r²SCAN predicts that an O atom (bonded to 2 In and 1 Zn; 3.15 Å from the defect) at an O vacancy (charge +2; the missing O was bonded to 3 In and 1 Ga; nearest metals In at 1.7 Å, Ga at 2.5 Å, In at 2.5 Å, In at 2.6 Å and Zn at 3.0 Å) in amorphous InGaZnO4 with a low mass density of 5.53 g cm⁻³ (remark: not checked against measurements; a learned potential made the glass; includes a lasting rearrangement of the glass; without the cell's charged background, about 0.2 eV higher per unit of positive charge; with the core hole its sign may differ) has an initial-state oxygen 1s core-electron binding energy minus its mean value in the film without defects of -0.12 eV and an O 1s binding energy shift in the initial-state approximation, relative to the same atom without the defect of 0.14 eV.
rev-vdW-DF2 predicts that SiCl(CH3)3/Cu(111) has a max. C-Si bond length (adsorbate) of 1.87 Å and a d(Si–Cl) in the adsorbate of 2.13 Å.
HISS predicts that a near-interface V_O at the cation-terminated In0.5Ga0.5As(001)/Al2O3 interface (0.1 Å into the In0.5Ga0.5As from interface 1, the upper cation-terminated (001) face of In0.5Ga0.5As against Al2O3, total charge +2, reaction: H in the O vacancy + H on a nearby anion → the vacancy + H2) (remark: one path at one site in one model; not checked against measurements) has a forward energy barrier of 1.67 eV.
ωB97X-D3(BJ) gives gaseous WO2(NEtMe)2 (name: bis(ethylmethylamido)dioxotungsten) a zero point energy (ZPE) of 6.239 eV.
HSE06-D3(BJ)//r2SCAN+rVV10 with a ωB97M-V cluster correction predicts that the etch step (*O)3SiF + H2(g) → (*O)2SiHF + *OH (H2 breaking the Si-O back bond) on α-cristobalite SiO2(101) with 4.9 single silanols per nm² (1.63 nm² cell) (remark: r2SCAN+rVV10 missed its lab check on barriers) has an activation barrier relative to the adsorbed reactants of 2.65 eV, a barrier height relative to the separated reactants of 2.58 eV and an Ea (reverse) of 1.17 eV.
scalar-relativistic MP2 gives the isolated neutral N–Ba diatomic system (lowest state found, impact parameter b = 0, vs. Ecm) (remark: not checked against measurements) a distance of closest approach at 1 eV of 1.557 Å, a distance of closest approach at 3 eV of 1.479 Å, a distance of closest approach at 10 eV of 1.331 Å, a distance of closest approach at 30 eV of 1.149 Å, a distance of closest approach at 100 eV of 0.917 Å and a distance of closest approach at 300 eV of 0.681 Å.
PBEsol ΔSCF on HSE06 geometries gives an O atom (bonded to 2 Si at 1.62 to 1.65 Å with an angle of 137°; 2.0 Å from the defect's centre; 1.9 Å into the amorphous SiO2 from the interface) at a Si dangling bond (backed by three O) with added F (charge 0; 2.9 Å into the amorphous SiO2 from the interface) in a stack of (001)Si/SiO2 structure (remark: atoms' shifts narrowly missed their lab check; one small model of the interface) a core-level shift (CLS) of O 1s from its mean binding energy inside the pristine (defect-free) amorphous SiO2 of -0.29 eV, an O 1s core-level shift in the initial-state approximation, relative to the average for atoms inside the amorphous SiO2 in the absence of the defect of 0.26 eV and a final-state contribution to the O 1s core-level shift relative to the mean line inside defect-free amorphous SiO2 of -0.55 eV.
rev-vdW-DF2//r2SCAN+rVV10 gives the reaction N-H* + HfCp2Me2 → N-Hf(C5H5)2Me* + CH4 (HfCp2Me2 = bis(cyclopentadienyl)dimethylhafnium) at a full inhibitor layer of butanal (bound by butanal → C4H8O*; 0.9 per nm²) on a-Si3N4 with 4.3 NH2/nm² and 4.3 NH/nm² (slab cell with a surface area of 1.16 nm²) (remark: not checked against measurements; its edge-sharing tetrahedra may be unusually reactive; one patch of a glass that a learned potential made; the slab has a lower form) a TS energy relative to separated reactants of 0.14 eV, an activation energy from the adsorbed state of 0.91 eV, a transition-state destabilization by the inhibitor (positive if raised), inhibited minus uninhibited surface at their respective best sites of -0.04 eV, a reaction energy to the adsorbed products, relative to the separated reactants of -1.69 eV and a reaction energy to the fully separated products, referenced to the separated reactants of -1.59 eV.
rev-vdW-DF2 predicts that the cleavage of adsorbed SiHCl3 into adsorbed SiCl3 and one H adatom on the Si-terminated (021) face of TiSi2 in the C49 structure (lattice constants ordered a < c < b) has a Si–H distance in the transition state, breaking bond of 1.56 Å, an absolute value of the transition-state imaginary frequency, frozen slab of 125 cm-1, a transition-state net Bader charge of the adsorbate of -0.20 e and a ZPE difference between transition state and initial state of -0.04 eV.
r2SCAN on PBEsol geometries gives randomly placed Si atoms on Ta sites in TaN (P-6m2, No. 187) (c = 5.9/100 per lattice site, or 12% relative to Ta sites only) a Fermi-level DOS per atom of 0.13 states/(eV atom).
r2SCAN+rVV10//rev-vdW-DF2 predicts that *SiCl3N(C(CH3)(NCH3))(CH3) dissociation to *Me-amd + *SiCl3 on the Si termination of RhSi(011) (MnP-type cell with b < a < c) (Me-amd: N,N'-dimethylacetamidinate) (remark: the same calculation in rev-vdW-DF2 missed its lab check; a lower path, on which other bonds change too, may exist; only an estimate, as no saddle converged) has an ETS − E(gas-phase reactant) of 0.07 eV.
B2GP-PLYP-D3(BJ)//ωB97X-D3(BJ) gives the gas-phase dissociative ionization e⁻ + Pt(CO)2(CNMe) → Pt(CO)(CNMe)⁺ + CO + 2 e⁻ (CNMe: methyl isocyanide) (remark: not checked against measurements) a thermochemical onset at 0 K of 8.97 eV.
r2SCAN+rVV10 gives the reaction AlMe2(OiPr) → AlMe2* + OiPr* (AlMe2(OiPr) = isopropoxodimethylaluminium) on clean (110) facet of Mo (slab cell with a surface area of 1.12 nm²) (remark: this method missed its lab check on barriers; a lower path may exist; other bonds change too) an activation energy from the adsorbed state of 0.57 eV, a TS energy relative to separated reactants of -2.31 eV and a highest barrier measured from an on-path minimum of 0.68 eV.
ωB97M-V//ωB97X-D3(BJ) gives the gas-phase dissociative ionization e⁻ + AlMe2(O2CH) → AlMe(O2CH)⁺ + CH3 + 2 e⁻ (remark: not checked against measurements) a thermochemical onset at 0 K of 9.97 eV.
TASK gives interstitial H near the a-Al2O3/a-In3GaZn2O8 interface (depth of 2.8 Å in amorphous In3GaZn2O8 from interface 1, 1 O neighbor(s) in charge state +1, 1 In and 1 Zn neighbor(s) in charge state -1) (remark: one site in one model; a metastable level in HSE06; the glass itself may hold the carrier; the same calculation in HSE06 missed its lab check) an Et − Ev (0/-1), a-In3GaZn2O8 of 0.35 eV.
r2SCAN with HSE06 band edges gives F substituting for N (FN) in wurtzite GaN (P6_3mc, No. 186) (remark: the host's gap may be too narrow) an ε(2+/0) − Ev of 2.66 eV and an Ec − ε(2+/0) of 0.56 eV.
r2SCAN ΔSCF on r2SCAN+rVV10 geometries gives a C atom (in CH3; bonded to 3 H, and to 3 Ru of the surface; one of 2 alike) of reacted GaMe3 (split into CH3Ga (on Ru) and 2 × CH3 (on Ru)) on bare Ru(0001) (coverage 0.99 per nm²) (remark: not checked against measurements; other products may be lower) an EB(C 1s) + Φ(adsorbate-free surface) − EB(C 1s, C bonded to 3 H and Ga in gas-phase GaMe3) of -0.38 eV, an initial-state part of the C 1s shift (relative to C bonded to 3 H and Ga in gaseous GaMe3, after adding the adsorbate-free surface's work function) of 2.70 eV and a final-state (screening) part of the C 1s shift (relative to C bonded to 3 H and Ga in gaseous GaMe3, after adding the adsorbate-free surface's work function) of -3.08 eV.
PBEsol on HSE06 geometries predicts that an O–H defect pair (O_i–H_i) in monoclinic HfO2 (charge 0, spin 1/2, about C1 symmetry, nucleus: Hf with 7 O at 2.03 to 2.26 Å, 2.19 Å from the atom with the most spin) (remark: this charge is never the stable one; the isotropic part lacks core polarization) has an isotropic hyperfine coupling constant of ¹⁷⁷Hf of -11.9 MHz and a dipolar ¹⁷⁷Hf hyperfine coupling constant T (A∥ = a_iso + 2T) of -0.53 MHz.
r2SCAN on r2SCAN+rVV10 geometries predicts that an F atom (bonded to Ta; F-Ta 1.87 Å) of intact adsorbed TaF5 on bare RuAl(110) (coverage 1.00 per nm²) has a ground-state q_Bader(F) of -0.66 e, a net Bader charge of the core-ionized fluorine atom, core-hole charge included of 0.01 e and a ΔN_Bader of the adsorbate (core-hole state minus ground state, overestimates charge transfer) of 0.62.
transition-state theory on rev-vdW-DF2//r2SCAN+rVV10 (no better than guessing on published processes) gives the initial uptake of triisobutylaluminium with no inhibitor on bare Mo(110) as against amorphous SiO2 with 4.1 × 10¹⁴ OH/cm² (precursor pressure of 10 Pa) (remark: this method missed its lab check on sticking probabilities; first steps on ideal surfaces, not a film's selectivity; one patch of a glass that a learned potential made; the slab has a lower form; this approach missed its lab check on selectivity; uptake on Mo(110) may be too high) a log10 of the uptake selectivity for Mo(110) over SiO2 (ratio of rates) at 150 °C of 0.0, a log10 of the uptake selectivity for Mo(110) over SiO2 (ratio of rates) at 250 °C of 0.0 and a log10 of the uptake selectivity for Mo(110) over SiO2 (ratio of rates) at 350 °C of 0.4.
ωB97M-V//ωB97X-D3(BJ) gives the dissociation of MnF⁺ into Mn and F⁺ in the gas phase (remark: not checked against measurements) a dissociation energy at 0 K of 13.91 eV.
rev-vdW-DF2//r2SCAN+rVV10 gives the reaction [C2H3O2]* + Mo(cht)(CO)3 → [C2H3O2]Mo(cht)(CO)2* + CO (Mo(cht)(CO)3 = tricarbonyl(cycloheptatriene)molybdenum) at a full inhibitor layer of acetic acid (bound by AcOH + OH* → C2H3O2* + H2O; 5.4 per nm²) on amorphous Al2O3 with 7.2 OH per nm² (1.11 nm² cell) (remark: not checked against measurements; an unconfirmed saddle; one patch of a glass that a learned potential made; the reference layer relaxed to a lower form; the slab has a lower form) a TS energy relative to separated reactants of 1.07 eV and an activation energy from the adsorbed state of 1.66 eV.
r2SCAN + defect scattering theory predicts that Ru2Al3 (I4/mmm) (remark: not checked against measurements) has an off-stoichiometry residual resistivity coefficient per at.% Ru excess, for Ru atoms occupying 2an Al sites at low defect concentration of 54.1 uOhm cm and a residual resistivity per at.% excess Al in the dilute limit, with Al_Ru antisite defects of 44.4 uOhm cm.
r²SCAN predicts that cleavage on the (211) plane of TiN (Fm-3m) (cut between atomic planes 0.86 Å apart, with Ti and N outermost on both sides) (remark: r2SCAN probably overstates the clean faces' magnetism) has a rigid-body separation energy E_sep at a crack opening of 0.15 Å of 0.229 J/m², a rigid-body separation energy E_sep at a crack opening of 0.3 Å of 0.788 J/m², a rigid-body separation energy E_sep at a crack opening of 0.45 Å of 1.525 J/m², a rigid-body separation energy E_sep at a crack opening of 0.6 Å of 2.331 J/m², a rigid-body separation energy E_sep at a crack opening of 0.8 Å of 3.388 J/m² and a rigid-body separation energy E_sep at a crack opening of 1.05 Å of 4.554 J/m².